{"compound": "wurtzite gallium nitride", "system": "sodium atom occupying a gallium lattice site, charge state +1, 3 unpaired electrons", "method": "HSE06 hybrid DFT", "remark": "from a small supercell, whose images affect the defect strongly", "Na self-force constant along the softest principal axis [eV/Å²]": 4.7, "middle eigenvalue of the on-site force-constant matrix of Na [eV/Å²]": 6.2, "maximum principal value of the onsite force-constant tensor Φ_ii of the sodium atom [eV/Å²]": 6.5}
{"compound": "reaction Ni(CH2CHCH2)(Cp)* → Ni(CH2CHCH)(Cp)* + H* on Ni/Si-terminated NiSi(111) precovered with 7.8 Ni per nm²", "system": "cell cross-section 1.16 nm^2", "method": "r²SCAN+rVV10//rev-vdW-DF2", "remark": "the same calculation in rev-vdW-DF2 missed its lab check on clean surfaces' barriers; an adsorbed state may be short-lived; the barrier may be far too high, as the path may not begin at the reactant's lowest pose", "E_a from the adsorbed reactant [eV]": 1.10}
{"compound": "polar orthorhombic (Pca21) HfO2 with Sn on 6.25% of the cation sites", "system": "(111) film at -2% biaxial strain, one quasi-random Hf30Sn2O64 cell, uniform polarization reversal through the tetragonal structure", "method": "DFT (PBEsol)", "remark": "not checked against measurements", "energy barrier for polarization reversal [meV per formula unit]": 58.6, "energy difference between the reversed and initial states at fixed dopant positions [meV per formula unit]": -2.8, "P_s along c (ΔP/2) [μC/cm2]": 57.0}
{"compound": "silica", "system": "O primary knock-on atom (PKA), 180-atom α-quartz-type supercell at 0 K, 51.4 eV transferred to a primary knock-on atom with 2 bonded Si neighbors, impulse approx. 3° from a PKA→Si bond vector and 3° from the direction toward a bonded neighbor, polar angle 71° from c, Si atom at forward distance 1.6 Å and perpendicular distance 0.1 Å, individual trajectory", "method": "r²SCAN molecular dynamics", "remark": "the pseudopotentials are a few % off in the closest collision", "PKA displacement at t = 2.72 fs [angstrom]": 0.63, "PKA displacement at t = 3.69 fs [angstrom]": 0.75, "PKA displacement at t = 5.55 fs [angstrom]": 0.76, "PKA displacement at t = 8.31 fs [angstrom]": 0.57, "PKA displacement at t = 12.57 fs [angstrom]": 0.40, "PKA displacement at t = 18.77 fs [angstrom]": 0.69}
{"compound": "zinc orthostannate", "space_group": "No. 91", "system": "silicon in an interstitial position", "method": "HSE06 hybrid DFT", "remark": "the guest may have taken a host atom's site; this charge state isn't settled", "nearest-neighbour distance d_NN of Si (neighbour: O), charge +4 [angstrom]": 1.78}
{"compound": "alpha-alumina", "space_group": "No. 167", "system": "ruthenium in an interstitial position, charge 0, spin 1, about S6 symmetry, nucleus: Ru with 2 Al at 2.20 Å and 6 O at 2.22 Å, part of the defect and with the most spin", "method": "HSE06 hybrid DFT", "remark": "transition-metal guests' couplings missed their lab check; the ground state is unsure; the orbital term is left out, and may be large", "isotropic hyperfine coupling constant a_iso for ruthenium-101 [MHz]": 118, "¹⁰¹Ru anisotropic hyperfine constant b (A∥ = a + 2b) [MHz]": 5.62}
{"compound": "amorphous In-Zn oxide (In:Zn = 1:5)", "system": "O atom (bonded to 4 Zn; 2.82 Å from the defect) at interstitial H (charge -1; as a hydroxyl; nearest metals Zn at 2.2 Å, Zn at 2.3 Å, Zn at 2.4 Å, Zn at 2.4 Å and Zn at 2.5 Å)", "method": "r2SCAN meta-GGA", "remark": "not checked against measurements; a learned potential made the glass; metals trap two of the electrons, and in HSE06 such forms are almost never as stable as charge +1; includes a lasting rearrangement of the glass; without the cell's charged background, about 0.2 eV higher per unit of positive charge; with the core hole its sign may differ", "ΔE_B(O 1s, initial state) with respect to the pristine-film O average [eV]": -0.50, "defect-induced initial-state shift in the O 1s binding energy of the same atom [eV]": -0.58}
{"compound": "(111)-oriented strontium oxide surface", "space_group": "No. 225", "system": "17.9 Å thick slab, stepped cut, 7.30 × 7.30 Å surface cell, γ = 60°, O atom 1.33 Å below the topmost atom on one of the two faces", "method": "r2SCAN meta-GGA", "remark": "may depend on the slab's thickness", "Bader charge [e]": -1.51, "minimum O-Sr distance [angstrom]": 2.309}
{"compound": "second intermediate in Sn–O bond cleavage of Sn(OH)3-OSn(OH)3 (SnO2 cluster model) by H3PO4 in water", "system": "no further explicit waters, etchant at 1 mol/L, a path on which the metal first binds the new group; at this point: with the bond whole and a new group other than water on the metal", "method": "ωB97M-V/SMD//B3LYP-D4", "Sn–O(leaving group) Wiberg bond index": 0.35, "IAO charge on the central Sn atom [e]": 1.98, "charge of the departing O atom in the intrinsic atomic orbital basis [e]": -0.84}
{"compound": "surface reaction CH3CH2OH_ads → CH3CHOH_ads + H_ads on Ru(0001) with 11.8 × 10¹⁴ cm⁻² of preadsorbed F", "system": "cell cross-section 1.02 nm^2", "method": "harmonic transition-state theory on rev-vdW-DF2", "remark": "this method missed its lab check on clean surfaces' barriers", "log10(k_f/s⁻¹) at 200 °C": -5.4, "log10(k_f/s⁻¹) at 300 °C": -2.3, "log10(k_f/s⁻¹) at 400 °C": -0.1}
{"compound": "diffusion of the pair of substitutional Cl and a vacancy on Si sites along the coincidence interface of Si-terminated CoSi2(111) with β-Si3N4(0001)", "system": "4:1 coincidence cell, rotation angle 0°, Si3N4 strained by -1.2% and -1.2%", "method": "r2SCAN meta-GGA", "remark": "this method missed its lab check; an idealized interface; depends on the coverage, as the cell is narrow", "E_segr vs the same defect in bulk CoSi2 (<0 = bound) [eV]": -1.48}
{"compound": "fivefold site on the (01-12) surface of FeF3", "system": "reaction FeCl2* + F* + SiCl4(g) → FeCl3* + SiFCl3(g) at a top Fe atom (originally bonded to 5 F), 1.33 nm^2 surface supercell", "method": "HSE06-D3(BJ)//r²SCAN+rVV10", "remark": "not checked against measurements; a state may be metastable", "reaction energy for uptake of the ligand [eV]": 0.27}
{"compound": "diamond cubic Si", "space_group": "Fd-3m", "system": "N on Si's site next to S on Si's site, charge 0, spin 1/2, about C3v symmetry, nucleus: Si with 4 Si at 2.36 to 2.37 Å, 5.92 Å from the atom with the most spin, mean of 6 alike", "method": "DD-PBE0 on HSE06 geometries", "remark": "the cell is far too small for this state; sensitive to the k-mesh; the isotropic part lacks core polarization", "Si-29 contact hyperfine constant [MHz]": -15.5, "²⁹Si anisotropic HFCC A_aniso (A∥ = A_iso + 2A_aniso) [MHz]": -0.42}
{"compound": "4H-silicon carbide", "system": "rhenium atom occupying a carbon lattice site, 4H, Re_C(k), q = +3, Re atom relaxed off-site", "method": "DFT (PBEsol)", "remark": "from a small supercell, whose images affect the defect strongly", "distance r(Re–C) for the 2nd to 3rd nearest of the C atoms adjacent to Re or to its site before relaxation [angstrom]": 2.48, "longitudinal force constant between Re and each of the 2nd to 3rd nearest C atoms neighboring it or its starting site [eV/Å²]": 1.9, "interatomic distance between Re and the 4th nearest of the silicon atoms neighboring it or its starting position [angstrom]": 2.70, "longitudinal spring constant between rhenium and its 4th nearest silicon atom among the neighbors of its relaxed and initial positions [eV/Å²]": 2.1}
{"compound": "CH3OH* → CH3O* + H* on the Si/Ti-terminated C54-TiSi2(131) surface (lattice parameters a < b < c)", "method": "harmonic transition-state theory on rev-vdW-DF2", "remark": "this method missed its lab check on barriers", "log10(k_f/s⁻¹) at 200 °C": 10.1, "log10(k_f/s⁻¹) at 300 °C": 10.7, "log10(k_f/s⁻¹) at 400 °C": 11.0, "log10(k_rev/s⁻¹) at 300 °C, per site at unit coverages": 2.5, "common logarithm of the reaction probability per molecule striking the surface from the gas at 300 °C": 0.0}
{"compound": "polar orthorhombic (Pca21) Hf0.5Zr0.5O2 with Sn on 6.25% of the cation sites", "system": "(111) film at 0% biaxial strain, one quasi-random Hf15Zr15Sn2O64 cell, uniform polarization reversal with oxygen crossing the cation planes, through Pbcm", "method": "DFT (PBEsol)", "remark": "the same calculation in r2SCAN+rVV10 missed its lab check; real films switch at far lower fields", "forward-switching intrinsic E_c, from the steepest gradient of the energy–polarization path [MV/cm]": 15.6, "E_c (intrinsic, max. path slope, backward) [MV/cm]": 16.1}